Computed values

crystal & space group & case & theory & frequency ω at which the normalized cumulative κL of 100 nm grains reaches 50% [1/cm] & frequency ω at which the normalized cumulative κL of 100 nm grains reaches 90% [1/cm] \\
\hline
Rb₂YBiSe₄ & P2/m & at 600 K & r2SCAN+rVV10 & 44 & 109 \\